HSE06 on r²SCAN geometries run on SiC (F-43m, no. 216), substitutional Ni on the Si site at the C core of the Lomer edge dislocation, Burgers vector 1/2⟨110⟩, line along ⟨110⟩, glide plane (001), core structure: 5/7 ring, one defect per 12.3 Å of line (remark: not checked against measurements; the crystal between the cell's cores is strongly sheared) finished: transition level above the bulk valence band (0/-1, in the bulk) = 0.92 eV